First-principles data

1. In₆P₃Sb₂As (Cm), (0 1 0) slab, d_slab = 19.5 Å: DFT-PBEsol E_surf 0.46 J/m2
2. Ba2GaVO6 (Fm-3m): TPSS (remark: doubtful: it includes the strain energy of another functional's geometry) ΔH_f -2.51 eV atom⁻¹
3. Pb₄SnS₃Te₂ (I4mm), (0 1 0) slab, d_slab = 12.5 Å: DFT-r2SCAN electron affinity χ 3.30 eV
4. Ge₃Si₂C₃ (P3m1), neutral antisite Ge on the Si sublattice (Ge_Si) (site 1 of 2), 32-atom simulation cell: GFN1-xTB (tight binding) D(E) averaged from about 0.4 eV below to about 0.4 eV above E_F 0.130 states/eV per atom
5. Zr₃Si (P4₂/n), (1 1 0) slab, d_slab = 7.7 Å: r2SCAN+D3(BJ) calculated E_g 0.00 eV [experiment: bulk Zr3Si (Ti3P type, P42/n): band gap 0 eV (a metal, no gap)]
6. AlNbO₄ (Cmc2₁): MACE-MPA-0 (machine-learned potential) maximum phonon frequency at Γ (simulation cell) 954.4 cm^-1
7. SnSiC2 (P3m1), B substituting for Si (site 2 of 2), 25% B: PBE+D3 calculated energy gap between occupied and unoccupied states 0.000 eV
8. CrB-type ZrSi, (0 0 1) slab, d_slab = 13.2 Å: DFT-PBE E_vac − E_F 3.56 eV